DFT results

Formula & Space group & Functional & Result \\
\hline
SrPdAl4 & #51 & r²SCAN & zz component of the Sr electric-field-gradient tensor in its principal axis system 3.39 ×10²¹ V/m²; η of the EFG at Sr 0.92; magnitude of C_Q(Sr) 25.0 MHz; max. NQR freq. (Sr) 3.86 MHz; zz component of the Pd electric-field-gradient tensor in its principal axis system -3.86 ×10²¹ V/m²; η of the EFG at Pd 0.51 \\
C8H14K2O12 & P21/c & r2SCAN+rVV10 & zz component of the K electric-field-gradient tensor in its principal axis system -1.52 ×10²¹ V/m²; η of the EFG at K 0.35; magnitude of C_Q(K) 2.21 MHz; max. NQR freq. (K) 1.13 MHz \\
Sr2Al(CO3)F5 & #14 & r²SCAN & zz component of the Al electric-field-gradient tensor in its principal axis system -0.17 ×10²¹ V/m²; η of the EFG at Al 0.98; magnitude of C_Q(Al) 0.602 MHz; max. NQR freq. (Al) 0.160 MHz; zz component of the C electric-field-gradient tensor in its principal axis system 3.05 ×10²¹ V/m²; η of the EFG at C 0.10 \\
Yb3AuIn3Ge2 & #189 & r²SCAN & zz component of the In electric-field-gradient tensor in its principal axis system -9.09 ×10²¹ V/m²; η of the EFG at In 0.12; magnitude of C_Q(In) 170 MHz; max. NQR freq. (In) 28.3 MHz; zz component of the Ge electric-field-gradient tensor in its principal axis system -12.6 ×10²¹ V/m²; η of the EFG at Ge 0.00 \\
TiPd6Zn5 & #10 & r²SCAN & zz component of the Ti electric-field-gradient tensor in its principal axis system -1.62 ×10²¹ V/m²; η of the EFG at Ti 0.27; magnitude of C_Q(Ti) 9.67 MHz; max. NQR freq. (Ti) 2.06 MHz \\
CrSnO(BO3) & #62 & r2SCAN+U & zz component of the B electric-field-gradient tensor in its principal axis system 2.47 ×10²¹ V/m²; η of the EFG at B 0.05; magnitude of C_Q(B) 2.43 MHz; max. NQR freq. (B) 1.21 MHz \\
RbLiBeI4 & #11 & r2SCAN+rVV10 & zz component of the Rb electric-field-gradient tensor in its principal axis system -1.56 ×10²¹ V/m²; η of the EFG at Rb 0.26; magnitude of C_Q(Rb) 5.03 MHz; max. NQR freq. (Rb) 2.55 MHz; zz component of the Li electric-field-gradient tensor in its principal axis system -0.085 ×10²¹ V/m²; η of the EFG at Li 0.44 \\
Cu4TiS4 & #121 & r²SCAN & zz component of the Ti electric-field-gradient tensor in its principal axis system 0.63 ×10²¹ V/m²; η of the EFG at Ti 0.00; magnitude of C_Q(Ti) 3.77 MHz; max. NQR freq. (Ti) 0.808 MHz; zz component of the S electric-field-gradient tensor in its principal axis system -1.46 ×10²¹ V/m²; η of the EFG at S 0.02 \\
Ag3Bi3TiSe8 & #166 & r2SCAN+rVV10 & zz component of the Ag electric-field-gradient tensor in its principal axis system -0.77 ×10²¹ V/m²; η of the EFG at Ag 0.69; zz component of the Bi electric-field-gradient tensor in its principal axis system 5.55 ×10²¹ V/m²; η of the EFG at Bi 0.26; magnitude of C_Q(Bi) 56.7 MHz; max. NQR freq. (Bi) 9.39 MHz \\
Gd2GeCl2 & P-3m1 & r2SCAN+rVV10 & zz component of the Gd electric-field-gradient tensor in its principal axis system 4.52 ×10²¹ V/m²; η of the EFG at Gd 0.05; magnitude of C_Q(Gd) 139 MHz; max. NQR freq. (Gd) 69.4 MHz; zz component of the Ge electric-field-gradient tensor in its principal axis system -1.07 ×10²¹ V/m²; η of the EFG at Ge 0.13 \\
chalcopyrite BeSnP2 & - & r²SCAN & zz component of the P electric-field-gradient tensor in its principal axis system -8.13 ×10²¹ V/m²; η of the EFG at P 0.48 \\
CaRu2Al9 & #191 & r²SCAN & zz component of the Ca electric-field-gradient tensor in its principal axis system 1.48 ×10²¹ V/m²; η of the EFG at Ca 0.00; magnitude of C_Q(Ca) 1.46 MHz; max. NQR freq. (Ca) 0.313 MHz; zz component of the Ru electric-field-gradient tensor in its principal axis system 7.19 ×10²¹ V/m²; η of the EFG at Ru 0.00 \\
Rb3LaY2Te6 & C2/m & r2SCAN+rVV10 & zz component of the La electric-field-gradient tensor in its principal axis system 2.12 ×10²¹ V/m²; η of the EFG at La 0.11; magnitude of C_Q(La) 10.6 MHz; max. NQR freq. (La) 2.27 MHz; zz component of the Y electric-field-gradient tensor in its principal axis system 0.24 ×10²¹ V/m²; η of the EFG at Y 0.35 \\
ordered BaZnGe0.5Si0.5 & #99 & r²SCAN & zz component of the Zn electric-field-gradient tensor in its principal axis system -1.67 ×10²¹ V/m²; η of the EFG at Zn 0.63; magnitude of C_Q(Zn) 4.92 MHz; max. NQR freq. (Zn) 1.38 MHz; zz component of the Ge electric-field-gradient tensor in its principal axis system 0.35 ×10²¹ V/m²; η of the EFG at Ge 0.00 \\
TlHgNbBr6 & #163 & r2SCAN+rVV10 & zz component of the Br electric-field-gradient tensor in its principal axis system 15.7 ×10²¹ V/m²; η of the EFG at Br 0.46; magnitude of C_Q(Br) 117 MHz; max. NQR freq. (Br) 60.5 MHz \\
BiMgIO6 & #149 & r²SCAN & zz component of the O electric-field-gradient tensor in its principal axis system 14.7 ×10²¹ V/m²; η of the EFG at O 0.35; magnitude of C_Q(O) 9.07 MHz; max. NQR freq. (O) 2.66 MHz \\